At the r2SCAN+rVV10 level, MnFeAuC in P2/m (remark: doubtful: it includes the strain energy of another functional's geometry) shows a ΔH_mix relative to Mn2AuC (R-3m) and Fe2AuC (R-3m) of 2.919 meV atom⁻¹.